Computed values

[r2SCAN+rVV10] TiSi2 (111) (Fddd) grown on NdZn (110) (Pm-3m): work of interfacial separation = 2.41 J m-2, shortest interfacial contact distance = 2.44 angstrom, CPD = 1.17 eV
[r2SCAN+rVV10 with HSE06 band edges] film of CrSb (0001) (P6_3/mmc) on ZrO2 (111) (Fm-3m) (remark: this method failed a lab check: a barrier's change between two metals on one substrate): Schottky barrier Φ_n = 0.49 eV, Schottky barrier Φ_p = 4.50 eV
[r2SCAN+rVV10] P63/mmc Tb(0001) on P4/mmm K2PtCl4(111): shortest interfacial contact distance = 2.67 angstrom, interface dipole Δ = -0.49 eV
[r2SCAN+rVV10 with HSE06 band edges] film of IrO2 (100) (P4_2/mnm) on NaH (100) (Fm-3m) (remark: this method failed a lab check: a barrier's change between two metals on one substrate): Schottky barrier Φ_n = 4.20 eV, Schottky barrier Φ_p = 0.70 eV